First-principles data

We ran DFT (r2SCAN) on W on Ga's site in wurtzite GaN in P63mc (remark: the spin is unsure) and found that its no. of unpaired electrons for defect charge +3 is 0.0, its no. of unpaired electrons for defect charge +2 is 1, its no. of unpaired electrons for defect charge +1 is 2, its m_loc(W), q = +2, PAW-sphere projection is 0.78 μB and its m_loc(W), q = +1, PAW-sphere projection is 1.58 μB.
We ran DFT (r2SCAN) on a Si dangling bond (backed by three N) near the interface of SiO2 on Si3N4 (a-Si₃N₄ side of interface 1, d = 6.8 Å) (remark: one site in one model; the glass itself may hold the carrier; a lower state of another sort isn't counted; the same calculation in HSE06 missed its lab check) and found that its ε(+1/-1) − E_VBM, a-Si₃N₄ is 2.80 eV.
When wurtzite AlN with 2.08% of the anions replaced by P (no external stress, supercell composition Al₄₈PN₄₇, one polar domain) is calculated with r²SCAN+rVV10 (remark: this method missed its lab check), the piezoelectric coefficient d33 is 5.2 pm/V, the piezoelectric coefficient d31 is -2.1 pm/V, the piezoelectric coefficient d15 is -2.6 pm/V and the piezoelectric strain coefficient d33,f of a laterally clamped film, along c is 4.01 pm/V.
We ran DFT (r2SCAN) on a Zn atom (bonded to 4 O; to 3 O without the defect; 2.46 Å from the defect) at interstitial H (charge -1; as a hydroxyl; nearest metals Ga at 2.4 Å, Zn at 2.5 Å, Ga at 2.8 Å, Ga at 2.9 Å and In at 3.0 Å) in amorphous 4:2:3 indium-gallium-zinc oxide (remark: not checked against measurements; a learned potential made the glass; it may ionize in a larger cell; metals trap two of the electrons, and in HSE06 such forms are almost never as stable as charge +1; includes a lasting rearrangement of the glass; without the cell's charged background, about 0.2 eV higher per unit of positive charge; with the core hole its sign may differ) and found that its Zn 1s BE shift (initial state only) vs. mean Zn BE of the defect-free film is -0.05 eV and its Zn 1s BE shift (initial state only, same atom, defective minus pristine) is -0.91 eV.
When copper interstitial in hydrogenated SiCN glass, 39 at.% hydrogen (q = +2, ensemble mean over amorphous models, lowest-energy site in each) is calculated with DFT (r2SCAN) (remark: the glass is a bond-switching model; an electronic state is unsure), the q_Bader(Cu) is 0.76 e and the total magnetization is 1 μB.
We ran HSE06 ΔSCF on r²SCAN+rVV10 geometries on a C atom (in C8H21HfN2O; bonded to 3 H and C; one of 4 alike) of the adsorbed product of the step O-Hf(NEt2)3* + H2O → O-Hf(NEt2)2(OH)* + HNEt2 (earlier: Hf(NEt2)4 binds at O-H and loses NEt2 as HNEt2) on (101) face of alpha-cristobalite SiO₂ carrying 4.9 hydroxyls per square nanometre as single silanols (surface coverage 0.61 nm⁻²) (remark: its lab check passed, but had no case like this; the product may have lower forms) and found that its C 1s BE (vs. E_vac of the adsorbate-free surface, one-point calibration to experiment) is 289.96 eV.
When an O atom (neighbours Zn at 1.83 Å (which has 3 O), Zn at 1.87 Å (4 O), Zn at 1.90 Å (3 O); 3.05 Å from the defect) at an O vacancy (charge +1; the missing O was bonded to 1 Ga and 3 Zn; nearest metals Zn at 1.6 Å, Zn at 1.9 Å, Zn at 2.2 Å, Ga at 3.2 Å and Zn at 3.2 Å) in amorphous gallium zinc oxide with an atomic Ga:Zn ratio of 1:2 is calculated with LAK on r²SCAN geometries (remark: not checked against measurements; a learned potential made the glass; this form is never the stable one in HSE06), the isotropic ¹⁷O hyperfine constant a_iso is -72.6 MHz, the ¹⁷O hyperfine coupling A_xx (smallest-magnitude principal value) is -62.4 MHz, the ¹⁷O hyperfine principal value (intermediate in magnitude) is -62.7 MHz and the principal ¹⁷O hyperfine coupling constant of largest magnitude is -92.8 MHz.
When a slab model of the cubic ZrO₂ (110) surface (Fm-3m, free-standing, 8 cation layers) (clean slab) is calculated with r²SCAN on r²SCAN+rVV10 geometries (remark: not checked against measurements), the parent bulk phase energy with the monoclinic (P21/c) bulk set to zero is 167.6 meV per cation.
When an O atom (bonded to 2 Ga; to 3 Ga without the defect; 1.92 Å from the defect) at interstitial H (charge +1; as a hydroxyl; nearest metals Ga at 2.4 Å, Ga at 2.5 Å, Ga at 2.7 Å, Ga at 3.1 Å and Ga at 3.3 Å) in Ga₂O₃ in the amorphous state is calculated with HSE06 on r²SCAN geometries (remark: such values missed their lab check; a learned potential made the glass; includes a lasting rearrangement of the glass), the NQCC C_Q for ¹⁷O is 5.70 MHz.
When the reaction Si (adatom) + Ga (top layer) → Si (top layer) + Ga (adatom) (an adatom's exchange into the top layer) on clean GaP(110) (1.25 nm² cell) is calculated with transition-state theory on RPBE//r²SCAN+rVV10 (remark: not checked against measurements), the log10 of k in 1/s for the activated step at a temperature of 400 °C is 9.5, the log10 of k in 1/s for the activated step at a temperature of 550 °C is 10.1 and the log10 of k in 1/s for the activated step at a temperature of 700 °C is 10.6.
We ran scalar-relativistic ωB97M-V on an isolated system of one neutral mercury atom and one neutral thallium atom (lowest-energy electronic solution found, classical scattering integral over the repulsive part of the pair potential, energy as E_CM) (remark: not checked against measurements) and found that its transport cross section at 100 eV is 6.32 Å², its transport cross section at 300 eV is 4.19 Å², its transport cross section at 1000 eV is 2.45 Å² and its transport cross section at 3000 eV is 1.41 Å².
We ran ωB97X-D3(BJ) on the reactant complex of the gas-phase ligand exchange MoBr4 + Si2H6 → MoHBr3 + SiH3SiH2Br (triplet) and found that its S_rel (298 K, 1 bar, separated reactants as zero) is -141.8 J/(mol K), its length of the additional Mo-Si bond between the two reactants is 3.17 Å, its Mayer bond order of the extra molybdenum–silicon bond connecting the two reactant fragments is 0.19, its sum of Hirshfeld atomic charges Σq over the fragment from reactant 1 is -0.01 e and its integrated spin density on the atoms of reactant 1 is 1.97.
We ran detailed balance with unit sticking on rev-vdW-DF2 on CoO/Co(0001) (remark: this method missed its lab check on binding energies) and found that its log₁₀ of the desorption rate coefficient in s⁻¹ at 200 °C is -31.0, its log₁₀ of the desorption rate coefficient in s⁻¹ at 300 °C is -22.6 and its log₁₀ of the desorption rate coefficient in s⁻¹ at 400 °C is -16.8.
We ran PBE0-D3(BJ)/SMD//B3LYP-D4 on Ta-N scission by HF at an oxidized Ta nitride surface (aqueous, cluster model TaO(OH)₂-NHTaO(OH)₂) (3 added explicit waters, c(etchant) = 1 mol/L, via initial addition of the new group to the metal) (remark: this method missed its lab check; B3LYP-D4 and ωB97M-V disagree, so the saddle may be misplaced; a lower path may exist; the metal has fewer neighbors than in many solids, so may react far more easily than its film; the metal may hold too few waters; ωB97M-V's barriers on metals are below measured ones; forms with a further bridge, which can be much lower, were left out) and found that its overall free-energy barrier ΔG‡ (25 °C, largest climb from the reactants or any earlier minimum) is 130.7 kJ/mol and its log10 of the per-bond transition state theory rate in s⁻¹ at 25 °C in 1 M etchant is -10.1.
When a surface Si vacancy on Si/Zr-terminated ZrSi(001) (CrB structure) (non-reconstructed surface) is calculated with PBEsol + transition-state theory with r²SCAN vibrations (remark: the same calculation in r2SCAN missed its lab check on pure metals' adatoms; may depend on the cell's size; this ideal face wouldn't be stable in equilibrium), the log10 D_defect (cm²/s) at 300 °C, ∥ [100] is -13.0, the base-10 logarithm of the surface mass-transport coefficient δD in cm³ s⁻¹ in the [100] direction at 100 °C, stoichiometric material is -49.8, the base-10 logarithm of the surface mass-transport coefficient δD in cm³ s⁻¹ in the [100] direction at 300 °C, stoichiometric material is -35.6 and the base-10 logarithm of the surface mass-transport coefficient δD in cm³ s⁻¹ in the [100] direction at 400 °C, stoichiometric material is -31.7.
We ran rev-vdW-DF2 on PF3 adsorbed on Ru(0001) precovered with 5.7 CO per nm² (1.59 nm² cell) and found that its Bader charge on the adsorbate (net) is -0.02 e, its change in work function due to adsorption is 0.06 eV and its largest harmonic frequency of the adsorbed species is 831 1/cm.
When a Zn atom (neighbours O at 1.93, 2.00 and 2.02 Å; H at 1.70 Å; nearest metal Zn at 2.72 Å; 1.7 Å from the defect) at an O vacancy holding one H (charge -1; as H on metal; the missing O was bonded to 1 In, 1 Ga and 1 Zn; nearest metals Zn at 1.9 Å, In at 2.2 Å, Ga at 2.4 Å, Ga at 3.0 Å and Ga at 3.4 Å) in amorphous 2:1:1 indium-gallium-zinc oxide is calculated with LAK ΔSCF on r²SCAN geometries (remark: not checked against measurements; a learned potential made the glass; metals trap two of the electrons, and in HSE06 such forms are almost never as stable as charge +1; includes a lasting rearrangement of the glass; without the cell's charged background, about 0.2 eV higher per unit of positive charge), the Zn 2p core-level shift (CLS) from the mean Zn binding energy in the pristine film is 0.20 eV.
We ran LAK on r²SCAN geometries on an O atom (bonded to 2 Ga and 2 Zn at 1.90 to 2.10 Å) in InGaZnO₄ (amorphous, quench rate = 270 K/ps) (defect-free quenched configuration #8) (remark: such values missed their lab check; a learned potential made the glass) and found that its NQCC C_Q for ¹⁷O is -2.01 MHz.
We ran transition-state theory on HSE06-D3(BJ)//r²SCAN+rVV10 on the reaction HCOOH → O2CH* + H* (by O-H scission) on non-crystalline HfO₂ with 6.7 surface OH groups per square nanometer (surface cell area 1.19 nm², p = 10 Pa) (remark: r2SCAN+rVV10 missed its lab check on sticking probabilities; one patch of a glass that a learned potential made; other bonds change too; the product can fall back, so it assumes a further step that takes 1 s; the saddle may be that of another motion; with estimated vibrations) and found that its log10 of the net rate per site in s⁻¹ at 150 °C, ignoring competing reactions is 2.5, its log10 of the net rate per site in s⁻¹ at 250 °C, ignoring competing reactions is 0.2, its log10 of the net rate per site in s⁻¹ at 350 °C, ignoring competing reactions is -2.0 and its log10 of the net rate per site in s⁻¹ at 450 °C, ignoring competing reactions is -3.6.
When V_O defect in amorphous In-Ga-Zn oxide, In/Ga/Zn = 2/1/2 (structure 7, 161 atoms per cell, E_F = E_C, μ = ½E(O₂)) is calculated with HISS (remark: a learned potential made the glass; not checked against measurements; the highest saddle's energy is only estimated), the formation energy of the most stable site plus percolation barrier for migration, charge +2 is 4.15 eV.
We ran LC-ωPBE-D3(BJ)/SMD//B3LYP-D4 on aqueous Si–Si hydrolysis of the silicon model cluster Si(OH)₃–SiH₂OH (microsolvated by 3 additional waters, in pure water, associative channel) (remark: this method missed its lab check) and found that its overall free-energy barrier ΔG‡ (25 °C, largest climb from the reactants or any earlier minimum) is 121.9 kJ/mol and its log10 of the Eyring rate constant per bond (s⁻¹) in pure water at 25 °C is -8.6.
When Ga–P hydrolysis (cluster: Ga(OH)₂(H₂O)-PH₂, model for: GaP, reagent and solvent: water) (3 extra explicit H2O, pure water, hydrolysis reaction) is calculated with ωB97M-V/SMD//B3LYP-D4 (remark: this method missed its lab check; the metal has fewer neighbors than in many solids, so may react far more easily than its film; the metal may hold too few waters; ωB97M-V's barriers on metals are below measured ones), the overall free-energy barrier ΔG‡ (25 °C, largest climb from the reactants or any earlier minimum) is 71.9 kJ/mol and the log10 of the Eyring rate constant per bond (s⁻¹) in pure water at 25 °C is 0.2.
When the gas-phase dissociative ionization e⁻ + HfCl(OMe)2 → Hf(OMe)2⁺ + Cl + 2 e⁻ is calculated with B2GP-PLYP-D3(BJ)//ωB97X-D3(BJ) (remark: not checked against measurements), the thermochemical onset at 0 K is 11.23 eV.
When the gas-phase reaction Ga(dmap)3 + H2O → Ga(OH)(dmap)2 + Hdmap (dmap: 1-dimethylamino-2-propoxo) is calculated with transition-state theory on r²SCAN-D4//PBE0-D3(BJ) (remark: not checked against measurements; the barrier from the reactants' complex may be much higher), the lg(k′/s⁻¹) at 200 °C and 100 Pa coreactant partial pressure, pseudo-first-order is 0.8, the lg(k′/s⁻¹) at 300 °C and 100 Pa coreactant partial pressure, pseudo-first-order is 0.9 and the lg(k′/s⁻¹) at 400 °C and 100 Pa coreactant partial pressure, pseudo-first-order is 1.0.